{"formula": "(0001)-oriented hcp Ni surface", "sg": "P63/mmc, no. 194", "case": "14.3 Å film", "xc": "GGA-PBE", "mean distance to the nearest neighbour [Å]": 2.475, "distance between the film's outermost nuclei [Å]": 12.21, "shortest distance between two atoms [Å]": 2.470}
{"formula": "Co9S8", "sg": "I4/mmm, no. 139", "case": "O atom occupying a S lattice site (OS) (5-fold site), 1 in 16", "xc": "GGA-PBEsol", "substitution energy [eV]": 0.96}